Calculated properties

a free-standing (101) film of 6 cation layers cut from tetragonal (P42/nmc) Hf0.5Zr0.5O2, indexed on a 3.6 × 3.6 × 5.2 Å cell, Hf and Zr in alternate planes, with 2 H2O taken up on each face, doped with 2 Y for Hf and 1 O vacancy per 45 Å² cell, dopants in the middle layers | one-shot HSE06 on r²SCAN+rVV10 orbitals and geometries (remark: not checked against measurements) | energy to dissolve bixbyite Y₂O₃ in the host and precipitate monoclinic HfO₂ -0.311 eV per Y